Computed values

Calculations on Sr3CaCu (space group Pm-3m) with DFT-r2SCAN yield a magnetic moment at the Ca site of 0.10 Bohr magnetons and a magnetic moment at the Cu site of -0.04 Bohr magnetons. With DFT-r2SCAN, we obtain for AcRhSnO6 (space group P-31c) a magnetic moment at the Rh site of 0.92 Bohr magnetons and a magnetic moment at the O site of 0.13 Bohr magnetons. Calculations on CaNpTcO6 (space group P-31c) with DFT-r2SCAN yield a magnetic moment at the Np site of 1.29 Bohr magnetons and a magnetic moment at the Tc site of 1.55 Bohr magnetons. Calculations on Fr3WF8 (space group I-42m) with r2SCAN+U yield a magnetic moment at the W site of 0.51 Bohr magnetons. Calculations on Lu2CuB4O10 (space group P21/c) with DFT-r2SCAN yield a magnetic moment at the Cu site of 0.68 Bohr magnetons. With r2SCAN+rVV10, we obtain for K3TlPu2S6 (space group C2/m) a magnetic moment at the Pu site of 4.08 Bohr magnetons. With r2SCAN+U, we obtain for ZnCoMnF6 (space group P-31c) a magnetic moment at the Co site of -2.64 Bohr magnetons and a magnetic moment at the Mn site of 4.30 Bohr magnetons. Calculations on NiPd6Cu (space group C2/m) with DFT-r2SCAN yield a magnetic moment at the Ni site of 1.21 Bohr magnetons and a magnetic moment at the Cu site of 0.03 Bohr magnetons. With DFT-r2SCAN, we obtain for Ni5Pd2 (space group Ibam) a magnetic moment at the Pd site of 0.24 Bohr magnetons. Calculations on Ti2Se3 (space group R-3c) with DFT-r2SCAN yield a magnetic moment at the Ti site of 0.87 Bohr magnetons and a magnetic moment at the Se site of -0.08 Bohr magnetons. Calculations on ScCr2Al4 (space group I4/mmm) with DFT-r2SCAN yield a magnetic moment at the Sc site of 0.07 Bohr magnetons. Calculations on Ti2CrSi2 (space group P4/mbm) with DFT-r2SCAN yield a magnetic moment at the Ti site of -0.43 Bohr magnetons and a magnetic moment at the Cr site of 1.71 Bohr magnetons. Calculations on Mg3NiPd12 (space group P4/mmm) with DFT-r2SCAN yield a magnetic moment at the Ni site of 1.01 Bohr magnetons. Calculations on Rb2KUCl6 (space group C2/m) with r2SCAN+U yield a magnetic moment at the U site of 2.72 Bohr magnetons. With DFT-r2SCAN, we obtain for WMoCr2 (space group P4/mmm) a magnetic moment at the W site of -0.21 Bohr magnetons, a magnetic moment at the Mo site of -0.28 Bohr magnetons and a magnetic moment at the Cr site of 0.43 Bohr magnetons. With r2SCAN+U, we obtain for Cs2Co3FeF12 (space group R-3m) a magnetic moment at the Co site of 2.84 Bohr magnetons and a magnetic moment at the Fe site of -4.07 Bohr magnetons. With r2SCAN+rVV10, we obtain for KNpGeBr6 (space group P-31c) a magnetic moment at the Np site of 3.76 Bohr magnetons. Calculations on PaPu2F12 (space group C2/m) with r2SCAN+U yield a magnetic moment at the Pa site of 0.04 Bohr magnetons. With DFT-r2SCAN, we obtain for V3Mn2Rh (space group P4/mmm) a magnetic moment at the Mn site of -2.83 Bohr magnetons and a magnetic moment at the Rh site of -0.11 Bohr magnetons. With DFT-r2SCAN, we obtain for Li2Tl2IrO6 (space group C2/m) a magnetic moment at the Ir site of 0.50 Bohr magnetons. With DFT-r2SCAN, we obtain for V3CoIr6 (space group P21/m) a magnetic moment at the Co site of 1.79 Bohr magnetons. With DFT-r2SCAN, we obtain for Cs3RbZn2F9 (space group P-3m1) a magnetic moment at the Zn site of 0.15 Bohr magnetons. Calculations on CsNp2S5 (space group Immm) with r2SCAN+rVV10 yield a magnetic moment at the Np site of 2.77 Bohr magnetons. With DFT-r2SCAN, we obtain for Sr2YPtO6 (space group P21/c) a magnetic moment at the Pt site of 0.34 Bohr magnetons.